Computed values

When Pb3SnSSe3 (Cm) is calculated with GGA-PBEsol, the formation energy is -0.51 eV per atom.
We ran LDA on SrSnS3 (Pm-3m, No. 221) (at 12 GPa) and found that its volume is 21.2 Å³ per atom.